AlBN2 (P3m1) (+3% biaxial strain in the (0001) plane) was studied in PET-MAD-S 1.6 (machine-learned potential), where its strain energy E_s equals 25.26 meV/atom and its average in-plane stress (tensile positive) equals 15.20 GPa.

NbWSi4 (Amm2) (-1.2% biaxial strain in the (010) plane) was studied in PET-OMAD-S (machine-learned potential), where its strain energy E_s equals 4.689 meV/atom and its average in-plane stress (tensile positive) equals -5.140 GPa.

Within GFN1-xTB (tight binding), CNTi₂ (R-3m) (+3% (0001) biaxial strain, out-of-plane dimension fixed) is found to have a strain energy E_s of 29.98 meV/atom and an average in-plane stress (tensile positive) of 15.25 GPa.

Fe₂MnNi₅Pd₄ (P4mm) (-2.4% biaxial strain parallel to (110)) was studied in DFT-PBEsol (remark: doubtful), where its strain energy E_s equals 16.86 meV/atom.